Computed values

[r2SCAN meta-GGA] K2SrNb6Cl18 in R-3, rhombohedral, at 300 K: ω at 50% κph accumulation = 27 cm⁻¹, ω at 90% κph accumulation = 44 cm⁻¹
[HSE06 + spin-orbit coupling] BaZn2Si2O7 in Cmcm, orthorhombic, holes: Seebeck coefficient at 600 K and a carrier concentration of 1e+18 cm⁻³ = 717 μV/K, Seebeck coefficient at 600 K and a carrier concentration of 1e+19 cm⁻³ = 518 μV/K, Seebeck coefficient at 600 K and a carrier concentration of 1e+20 cm⁻³ = 321 μV/K, Seebeck coefficient at 600 K and a carrier concentration of 1e+21 cm⁻³ = 132 μV/K
[HSE06 + spin-orbit coupling] CaBi2O4 in Imma, orthorhombic, electrons as charge carriers: Seebeck coefficient at 900 K and a carrier concentration of 1e+18 cm⁻³ = -706 μV/K, Seebeck coefficient at 900 K and a carrier concentration of 1e+19 cm⁻³ = -508 μV/K, Seebeck coefficient at 900 K and a carrier concentration of 1e+20 cm⁻³ = -312 μV/K, Seebeck coefficient at 900 K and a carrier concentration of 1e+21 cm⁻³ = -128 μV/K
[r2SCAN + spin-orbit coupling] Ga2Se2S in Cc, holes: Seebeck coefficient at 300 K and a carrier concentration of 1e+18 cm⁻³ = 593 μV/K, Seebeck coefficient at 300 K and a carrier concentration of 1e+19 cm⁻³ = 396 μV/K, Seebeck coefficient at 300 K and a carrier concentration of 1e+20 cm⁻³ = 204 μV/K, Seebeck coefficient at 300 K and a carrier concentration of 1e+21 cm⁻³ = 70 μV/K